DFT (LDA) predicts that beta-SrCN2 (external pressure of 2 GPa) has a calculated E_g of 3.02 eV.
r2SCAN+D3(BJ) gives tetragonal ZrO2 ([100]–[001] shear strain: +3%) a calculated E_g of 4.61 eV. In the lab, unstrained ZrO2 (tetragonal, P42/nmc) shows a band gap of 5.8 eV.
r2SCAN50 predicts that Ag2SiSe3 (space group P21/c) (-2.4% uniaxial strain along [010]) has a calculated E_g of 4.36 eV.
HSE06+D3(BJ) gives trigonal Hf2PtS5Se (space group P3m1) (+1% uniaxial strain parallel to [1-100]) a calculated E_g of 0.96 eV.
DFT-HSE06 gives rhombohedral indium gallium aluminum nitride (InGaAl2N4) (space group R-3m) a calculated E_g of 3.39 eV.
evGW@r2SCAN predicts that orthorhombic ZnCd4SSe4 (space group Imm2) ([100]–[010] shear strain: +1.5%) has a calculated E_g of 1.73 eV.
DD-r2SCANH predicts that rhombohedral CaZn2SeO6 (space group R-3) (in the CaZn2TeO6 lattice) has a calculated E_g of 4.71 eV.
DFT-PBEsol predicts that tetragonal yttrium nickel mercury germanide (YNiHgGe2) (space group I-4m2) (in the YNiHgSi2 lattice) has a calculated E_g of 0.00 eV.
r2SCAN+D4 gives orthorhombic cesium bismuth fluoride (CsBi2F7) (space group Cmmm) (-0.75% uniaxial strain parallel to [001]) a calculated E_g of 4.18 eV.
DFT-HSE06 predicts that cubic lead aluminum tantalum oxide (Pb2AlTaO6) (space group Fm-3m) (-1% (001) biaxial strain) has a calculated E_g of 3.68 eV.
mBJ predicts that monoclinic Si2TeS3 (space group C2) has a calculated E_g of 2.78 eV.
rSCAN predicts that trigonal TaSi5C6 (space group P3m1) has a calculated E_g of 0.00 eV.
DFT-HSE06 predicts that tetragonal intermetallic Ca2ZnY (space group P4mm) has a calculated E_g of 0.00 eV.
M11 predicts that GaAl3As2PSb (space group Pm) (+0.5% biaxial strain in the (001) plane) has a calculated E_g of 4.98 eV.
DFT-HSE06 gives tetragonal Cs2Na2Mg4SbAs3 (space group I4mm) a calculated E_g of 1.48 eV.
HISS+SOC predicts that NbCu2 (space group I4/mmm) has a calculated E_g of 0.00 eV.
TASK gives orthorhombic scandium aluminum tantalum oxide (ScAlTa2O8) (space group Imm2) a calculated E_g of 4.11 eV.
r2SCAN+SOC gives tetragonal intermetallic Ba3MgAg2 (space group P4/mmm) a calculated E_g of 0.00 eV.
evGW@r2SCAN gives trigonal GaAl2P2As (space group P3m1) (external pressure of 1.5 GPa) a calculated E_g of 2.23 eV.
TASK predicts that trigonal NaGeO6I (space group P312) has a calculated E_g of 4.21 eV.
DFT-HSE06 predicts that orthorhombic TiPS (space group Immm) has a calculated E_g of 0.00 eV.
DFT (LDA) gives cubic BaGeF6 (space group Fm-3m) a calculated E_g of 6.23 eV.
HSE12+SOC predicts that cubic intermetallic LiAl2 (space group Fm-3m) has a calculated E_g of 0.00 eV.
DFT-HSE06 gives hexagonal titanium palladium germanide (TiPdGe) (space group P6_3/mmc) a calculated E_g of 0.00 eV.
DFT-r2SCAN predicts that Cs2MoO2S2 (space group C2/c) (-1.2% biaxial strain in the (001) plane) has a calculated E_g of 2.56 eV.
DD-r2SCANH gives monoclinic magnesium niobium nitride (Mg2NbN3) (space group C2/c) a calculated E_g of 2.79 eV.
DFT (LDA) predicts that tetragonal intermetallic BaMgAu2Zn (space group I-4m2) has a calculated E_g of 0.00 eV.
DFT (LDA) predicts that Pd6FeCoAg4 (space group I4/mmm) (remark: not the ground state) has a calculated E_g of 0.00 eV.
HSEsol gives rhombohedral scandium aluminum nitride (ScAl3N4) (space group R3m) (+0.75% (0001) biaxial strain) a calculated E_g of 4.10 eV.
DFT-HSE06 gives monoclinic Al3Ga2Sb2As3 (space group Cm) a calculated E_g of 1.50 eV.
SCAN+rVV10 predicts that tetragonal hafnium tantalum vanadium germanide (HfTaV2Ge2) (space group P4mm) has a calculated E_g of 0.00 eV.
WC gives CaMgLa2 (space group Fm-3m) a calculated E_g of 0.00 eV.